[DFT-r2SCAN] In12 Sc1 Sr3 in P4/mmm, point defect V_Sr^{0} (site 1 of 2), 32 atoms per supercell: density of states within about 0.4 eV of the Fermi level = 0.496 states/eV per atom